Calculated properties

| formula | space group | system | method | remark | result |
|---|---|---|---|---|---|
| ordered Sn0.5Ge0.5N | R-3m | - | r2SCAN | - | density of states within about 0.4 eV of the Fermi level 0.129 states/eV per atom |
| BaSbO3 | C2/m | - | HSE06 | - | shortest distance from Sb to its first shell of neighbours 2.006 Å; longest distance from Sb to its first shell of neighbours 2.243 Å |
| Rh4AuMg3 | P4/mmm | - | PET-OMat-S (machine-learned potential) | - | volume 15.4 Å³/atom |
| TiSnSe4 | Imm2 | - | r2SCAN+rVV10 | - | density 5.311 g/cm³; mean distance to the nearest neighbour 2.536 Å; lattice constant a 3.643 Å; lattice constant b 5.543 Å; lattice constant c 14.94 Å; mean distance from the Ti site to its 8 nearest neighbours 2.702 Å |
| BaSrPt2Al3 | Cm | - | HSE06 | - | calculated band gap 0.00 eV |
| Ca3Y | Cmmm | external pressure of 6 GPa | r2SCAN | - | volume 32.3 Å³/atom |
| VIrCoSn | F-43m | - | PBEsol | - | energy of formation -0.13 eV/atom |
| In4Al2PSb5 | P3m1 | - | HSE06 | doubtful: it includes the strain energy of another functional's geometry | energy of formation -0.20 eV/atom |
| C2N4O4S3 | C2/c | (001)-plane biaxial strain: -2% | LDA | - | hole mass (harmonic mean over directions) 6.044 m_e |
| Ag2CdSiSe2Te2 | Cm | - | PBEsol | doubtful: the gap is so narrow that the bands may be inverted | mean electron mass 0.05 m_e |
| NaGaTe2 | P-4m2 | +0.5% biaxial strain in the (001) plane | r2SCAN | - | median energy of the optical transitions 4.627 eV; energy relative to the unstrained cell 0.234 meV/atom; mean in-plane stress, positive in tension 0.273 GPa |
| V2NbGa2 | P4/mbm | -2.4% uniaxial strain along [110], other dimensions held | HSE12+SOC | - | calculated band gap 0.00 eV |
| Ca4Zn2N2BiSb | P4/mmm | ordered, space group P4/mmm, 0% unlike pairs | vdW-DF3-opt1 | - | density of states within about 0.4 eV of the Fermi level 0.136 states/eV per atom |
| GaAlSTeSe | P1 | ordered, space group P1, 36% unlike pairs | AM05 | doubtful: it includes the strain energy of another functional's geometry | energy of formation -0.58 eV/atom |
| Pb7Bi3O2 | I4/mmm | - | vdW-DF-C09 | - | volume 28.1 Å³/atom |
| ordered C3Ge1.5Si2.5 | R3m | - | PET-OMAD-S (machine-learned potential) | - | energy of formation 0.39 eV/atom |